Simulation summary

At the HSE06-D3(BJ)//r²SCAN+rVV10 level, the reaction SiH3(g) + Cl* → SiH3Cl(g) (abstraction by a radical) at a surface Ge atom on Ge(111):Cl (surface cell area 1.25 nm²) (remark: not checked against measurements) shows an E_ads of the unreacted molecule (negative = bound) of -0.20 eV and a reaction energy from separated reactants to separated products of -1.04 eV.
According to ωB97M-V//ωB97X-D3(BJ), gaseous Zr(OMe)3 (name: trimethoxozirconium) has a contribution of zirconium 4d atomic orbitals to the molecular orbital that loses an electron on vertical ionization of 61 %, a contribution of zirconium 5s atomic orbitals to the molecular orbital that loses an electron on vertical ionization of 35 % and an RMS radius of the orbital vacated by vertical ionization of 1.7 Å.
At the HSE06 on r²SCAN+rVV10 geometries level, polar orthorhombic ZrO2 whose cation sites are 6.25% Gd and 3.12% Ge, with 1.56% of the O sites vacant to compensate (cell relaxed to zero stress, single Zr29Gd2GeO63 SQS, lowest-energy polarization inversion path found with no imposed uniformity, 32 f.u.) (remark: not checked against measurements; its saddle is one of uniform reversal) shows an energy barrier for polarization reversal of 25.2 meV per formula unit.
At the rev-vdW-DF2 level, an ordered monolayer of the thiol C6H6S (R-SH → RS* + ½ H2, R = phenyl) on bare Cu(100) (5.26 molecules per nm², 2 per cell) (remark: this kind of calculation missed its lab check; without the metal adatoms that real thiolates bind; such tilts were far too large) shows a mean θ_tilt (tail axis to surface normal) of 15.5 deg.
At the LAK on r²SCAN geometries level, an O atom (bonded to 3 Ga and 1 Zn; 2.55 Å from the defect) at an O vacancy (charge +2; the missing O was bonded to 3 Ga; nearest metals Ga at 2.3 Å, Ga at 2.6 Å, Ga at 2.8 Å, Ga at 2.8 Å and Zn at 2.9 Å) in amorphous In-Ga-Zn oxide (In:Ga:Zn = 1:3:2) (remark: such values missed their lab check; a learned potential made the glass) shows a ¹⁷O C_Q of 2.12 MHz.
According to ωB97X-D3(BJ), gaseous RuCl2 (name: ruthenium dichloride) has a Hirshfeld charge on Ru of 0.54 e, a Hirshfeld partial charge on each chlorine atom of -0.27 e, a Ru Hirshfeld spin population of 3.47 and a Hirshfeld spin population on each Cl atom of 0.27.
At the LDA level, polar orthorhombic (Pca21) ZrO2 with Sc on 6.25% of the cation sites and Nb on 6.25% of the cation sites (stress-free, one quasi-random Zr28Sc2Nb2O64 cell, single domain, axis 1 the long one and 3 along the polarization as counted from fluorite) (remark: not checked against measurements) shows a piezoelectric tensor component e33 of -1.75 C m⁻², a piezoelectric tensor component e31 of -1.36 C m⁻², a piezoelectric tensor component e32 of -1.74 C m⁻², a piezoelectric tensor component e15 of -0.22 C m⁻² and a piezoelectric tensor component e24 of 0.79 C m⁻².
At the r²SCAN+rVV10 level, Lu-substituted wurtzite GaN (8.33% cation-site substitution) ((0001) film, biaxial strain ε = -2%, one quasi-random cation arrangement in a Ga44Lu4N48 cell) (remark: not checked against measurements) shows a basal-plane static dielectric constant at fixed strain of 9.38 and a static dielectric constant along c at fixed strain of 10.70.
According to r²SCAN, tetragonal HfO2 (P42/nmc) with Si on 6.25% of cation sites in a layer-by-layer filling of adjacent cation planes normal to the polar phase's b axis (supercell of Hf30Si2O64, σij = 0 for all components) (remark: not checked against measurements; the tetragonal cell is distorted, and is tetragonal only on average; the atoms moved further after the cell was relaxed, which leaves some stress) has a mean optical dielectric constant of 4.63.
According to optB88-vdW//rev-vdW-DF2, the reaction Co(acac)* → Co* + acac* on Co/Si-terminated CoSi(100) (acac: acetylacetonate) (remark: this method puts whole depositions too far uphill) has a reaction energy with each species adsorbed separately of 0.50 eV.
According to r²SCAN+rVV10, the reaction MoHOBr2* + H2 → MoH2Br2(OH)* on Si(100)-(2×1), with one H on each dimer atom, carrying the product of MoO2Br2 → MoOBr2(H)* + O* (with what it took from the surface in brackets) (1.18 nm² cell) (remark: not checked against measurements) has an E(adsorbed products) − E(separated reactants) of 0.52 eV.
At the HSE06 level, the point defect C(O) in monoclinic hafnium oxide (3-fold Hf-coordinated O site, mean distance 2.08 Å, total magnetic moment 1 μB for q = +3 and 0 μB for q = +2) (remark: it has rearranged away from the named sites; one charge is never the lowest (negative U); the spin is unsure) shows a (+2/+3) level relative to the valence band maximum of 3.00 eV and a (+2/+3) level's depth below the conduction band minimum of 2.72 eV.
At the GGA-PBEsol level, rutile TiO2 with 2 La for Ti and 2 interstitial H in 8 formula units (lowest arrangement found, stress-free, space group P1) (remark: not checked against measurements; the rutile cell is probably only metastable; the rutile cell is partly reconstructed) shows a softest optical mode frequency at Γ (26 atoms per cell, LO-TO splitting not included) of 93 cm⁻¹ and a highest optic-mode wavenumber at the Brillouin-zone centre (cell of 26 atoms, LO–TO splitting omitted) of 3371 cm⁻¹.
At the r²SCAN level, an O atom (bonded to 1 In and 2 Ga; 3.36 Å from the defect) at an O vacancy (charge 0; the missing O was bonded to 1 In and 2 Ga; nearest metals Ga at 1.6 Å, Ga at 1.7 Å, In at 2.0 Å, Ga at 3.0 Å and Ga at 3.3 Å) in a-InGaZnO (In:Ga:Zn = 1:4:1) (remark: not checked against measurements; a learned potential made the glass; with the core hole its sign may differ) shows an initial-state O 1s core-level binding energy shift relative to the O average in the defect-free film of -0.23 eV and an initial-state ΔBE(O 1s) vs. the same atom without the defect of 0.01 eV.
At the r²SCAN-D4//PBE0-D3(BJ) level, the gas-phase reaction NbCl4(OSiMe3) → NbCl4 + OSiMe3 (remark: not checked against measurements) shows a bond dissociation enthalpy, ΔH_298 of 391.9 kJ/mol.
According to HSE06-D3(BJ)//r²SCAN+rVV10, the reaction Zn(C2H5)* + F* + C2H6(g) → Zn(C2H5)2* + HF(g) at a top Zn atom (originally bonded to 5 F) on ZnF2(110) surface (surface unit cell of 1.65 nm²) (remark: not checked against measurements; a state may be metastable) has a reaction energy of ligand uptake of 2.76 eV.
According to PBEsol ΔSCF on HSE06 geometries, a Si atom (bonded to 3 O at 1.62 to 1.64 Å and 1 Si at 2.45 Å; 1.3 Å from the defect's centre; 6.1 Å into the amorphous SiO2 from the interface) at an O vacancy (charge 0; 5.6 Å into the amorphous SiO2 from the interface) in a stack of (111)Si/SiO2 structure (remark: atoms' shifts narrowly missed their lab check; one small model of the interface; the frozen core made Si's shifts 12% too large in test molecules) has a change in the same atom's Si 2p binding energy on introducing the defect of -0.68 eV, a Si 2p binding-energy shift excluding final-state screening, vs. the same atom with no defect of -0.21 eV and a screening part of the defect-induced Si 2p core-level shift (same atom, with vs. without the defect) of -0.47 eV.
According to rev-vdW-DF2, the reaction W((CH3)3CN)2(N(CH3)2)2* + H* → W((CH3)3CN)2(N(CH3)2)* + HN(CH3)2* on W(110) has a length of the breaking W-N bond in the transition state of 3.23 Å, a N–H distance in the transition state, forming bond of 1.33 Å, a ν‡ (magnitude of the imaginary frequency, fixed slab) of 1085 cm⁻¹, a net Bader charge of the adsorbate at the transition state of -1.20 e and a ZPE difference between transition state and initial state of -0.04 eV.
According to transition-state theory with Eckart tunneling on ωB97M-V//ωB97X-D3(BJ), the protonolysis reaction MoO2F2(g) + HI(g) → MoO2FI(g) + HF(g) (remark: this method missed its lab check on rates) has a decadic logarithm of the reaction rate constant in cm³ per molecule per second at 100 °C in the high-pressure limit of -21.0, a decadic logarithm of the reaction rate constant in cm³ per molecule per second at 200 °C in the high-pressure limit of -19.4, a decadic logarithm of the reaction rate constant in cm³ per molecule per second at 300 °C in the high-pressure limit of -18.3 and a decadic logarithm of the reaction rate constant in cm³ per molecule per second at 400 °C in the high-pressure limit of -17.5.
According to r²SCAN, the Si adatom on the Hf/Si-terminated (001) surface of FeB-type HfSi (most stable termination, unreconstructed) (remark: this method missed its lab check on pure metals' adatoms; this ideal face wouldn't be stable in equilibrium) has a diffusion barrier Em along [010] of 1.38 eV.
At the LDA level, the polar Pca2₁ phase of ZrO2 with 6.25 cat.% La and compensating vacancies on 1.56% of O sites ((001) film, 0% biaxial strain, Zr30La2O63 SQS cell, single domain, axis 1 = long axis, axis 3 ∥ P (fluorite reference)) (remark: not checked against measurements) shows a stiffness tensor element c44 of 81 GPa, a stiffness tensor element c55 of 80 GPa and a stiffness tensor element c66 of 111 GPa.
At the ωB97M(2)//PBE0-D3(BJ) level, the gas-phase reaction B(NEtMe)3 → B(NHMe)(NEtMe)2 + C2H4 (remark: not checked against measurements) shows a reaction enthalpy at 298 K of 78.6 kJ/mol.
At the PBE0-D3(BJ) on r²SCAN+rVV10 geometries level, the reaction Mg-O + H2O → Mg-OH + H-O of one molecule with one Mg-O bond in a-CaMgSi2O6 (at one 1.97 Å bond picked as typical, with the attacked Mg bonded to 6 O, and the leaving O to 1 Si, 1 Mg and 1 Ca at angles of 101° and 129° to the bond) (remark: barely checked against measurements; a learned potential made the glass; other bonds change too; probably about 0.2 eV too low, to judge by coupled cluster on molecules; the search is unsure in glasses with a metal; the attacked bond doesn't fully break) shows a transition-state energy relative to the gas-phase molecule and pristine glass of 0.36 eV.
At the DD-r²SCAN level, the point defect Va(O) in sinoite (disilicon dinitride oxide) (net magnetization 1 μB (q = +1), 0 μB (q = 0)) (remark: one charge is never the lowest (negative U); from an extrapolated curve; such barriers missed their lab check, and real ones can be far lower) shows a classical electron-capture energy barrier from the crossing of the configuration-coordinate curves, initial charge +1 of 2.46 eV and a classical hole trapping barrier from configuration-coordinate potential energy curves, defect charge 0 before capture of 0.05 eV.
At the ωB97M-V//ωB97X-D3(BJ) level, the pre-reactive complex for the protonolysis reaction RhCl3 + HCOOH → Rh(HCOO)Cl2 + HCl in the gas phase (S = 0) (remark: not checked against measurements; a ground state's spin is unsure) shows a H(298 K) − ΣH(free reactants, 298 K) of -114.4 kJ/mol.
At the PBE0-D3(BJ)//ωB97X-D3(BJ) level, the gas-phase dissociative electron attachment e⁻ + HfEt(NMe2)3 → Hf(NMe2)3⁻ + C2H5 (remark: not checked against measurements) shows a thermodynamic threshold energy at 0 K of 2.99 eV.
At the r²SCAN level, an O atom (bonded to 3 Ga; 2.98 Å from the defect) at an O vacancy (charge 0; the missing O was bonded to 3 Ga; nearest metals Ga at 1.3 Å, Ga at 1.8 Å, Ga at 1.9 Å, Ga at 3.2 Å and Ga at 3.4 Å) in amorphous Ga2O3 (remark: not checked against measurements; a learned potential made the glass; includes a lasting rearrangement of the glass; with the core hole its sign may differ) shows an initial-state O 1s core-level binding energy shift relative to the O average in the defect-free film of 0.54 eV and an initial-state ΔBE(O 1s) vs. the same atom without the defect of 0.41 eV.
According to optB88-vdW//rev-vdW-DF2, CH3CH2CH3(ads) on Ru(10-11) (remark: the same calculation in rev-vdW-DF2 missed its lab check) has an adsorption energy (negative values indicate binding) of -0.53 eV and an E_f (vs. CH4(g), H2(g)) of 0.81 eV.
According to B2GP-PLYP-D3(BJ)//ωB97X-D3(BJ), the gas-phase dissociative ionization e⁻ + AlH3(PMe3) → AlH2(PMe3)⁺ + H + 2 e⁻ (remark: not checked against measurements) has a thermodynamic threshold energy at 0 K of 8.71 eV.
According to LDA on r²SCAN+rVV10 geometries, a Pca2_1 Hf0.5Zr0.5O2 (111) slab in vacuum (2 cation layers) (c as the polar axis, Hf layers alternating with Zr layers, 45 Å² surface cell with 4 H2O added to each side and 1 H⁺ removed from the positive side and placed on the negative side) (remark: not checked against measurements) has a specific surface energy (mean of both faces, relative to the crystal and free H2O at 0 K) of -0.7 J/m², an energy with respect to the bulk monoclinic (P21/c) phase and isolated H2O at 0 K of -453.2 meV per cation, an E(parent bulk) − E(monoclinic P21/c bulk) of 43.3 meV per cation and a ΔE per cell for H2O uptake by the bare film (ΔE < 0 is favorable) of -12.325 eV.
According to RPBE//r²SCAN+rVV10, a reorganized amorphous Si3N4 surface with NH2 and NH terminations after displacement of 0.9 NH2 nm⁻² by Cl (surface unit cell of 1.16 nm²) (remark: one patch of a glass that a learned potential made) has a vacuum potential energy step change from the unmodified surface, relative to the deep-slab potential of 0.17 eV.
At the HSE06 level, polar orthorhombic HfO2 whose cation sites are 6.25% Gd and 3.12% Si, with 1.56% of the O sites vacant to compensate (zero stress, one Hf29Gd2SiO63 special quasirandom structure (SQS)) (remark: not checked against measurements) shows a mean optical dielectric constant of 4.32.